zincblende CdS, interstitial Li atom by HSE06 => Li–S nearest-neighbour bond length for charge +1 2.46 Å